DFT results

1. TaFe2 (P63/mmc): r²SCAN (remark: without LO-TO splitting) highest phonon wavenumber at q = 0 (without LO–TO splitting) 393 cm^-1
2. Cu₂PTi (I4₁/amd): r²SCAN (remark: without LO-TO splitting) highest phonon wavenumber at q = 0 (without LO–TO splitting) 366 cm^-1
3. Li₄P₄O₈N₄H₄·4H₂O (P1̄): r²SCAN (remark: without LO-TO splitting) highest phonon wavenumber at q = 0 (without LO–TO splitting) 3545 cm^-1
4. K2Se2 (P-62m): r²SCAN+rVV10 (remark: without LO-TO splitting) highest phonon wavenumber at q = 0 (without LO–TO splitting) 268 cm^-1
5. perovskite LaN₃W: r²SCAN (remark: without LO-TO splitting) highest phonon wavenumber at q = 0 (without LO–TO splitting) 983 cm^-1
6. KSSbSe (P1̄): r²SCAN+rVV10 (remark: without LO-TO splitting) highest phonon wavenumber at q = 0 (without LO–TO splitting) 319 cm^-1
7. cherepanovite (AsRh): r²SCAN (remark: without LO-TO splitting) highest phonon wavenumber at q = 0 (without LO–TO splitting) 265 cm^-1
8. BaMgMo2O8 (P-3m1): r²SCAN (remark: without LO-TO splitting) highest phonon wavenumber at q = 0 (without LO–TO splitting) 967 cm^-1
9. BaSb (P6̄2m): r²SCAN+rVV10 (remark: without LO-TO splitting) highest phonon wavenumber at q = 0 (without LO–TO splitting) 169 cm^-1
10. BGe₃V₅ (P6₃/mcm): r²SCAN (remark: without LO-TO splitting) highest phonon wavenumber at q = 0 (without LO–TO splitting) 622 cm^-1
11. CrF₆La (Fm3̄m): r²SCAN+U (remark: has imaginary modes; without LO-TO splitting) highest phonon wavenumber at q = 0 (without LO–TO splitting) 623 cm^-1
12. SrCoOSe (P63mc): r²SCAN (remark: without LO-TO splitting) highest phonon wavenumber at q = 0 (without LO–TO splitting) 640 cm^-1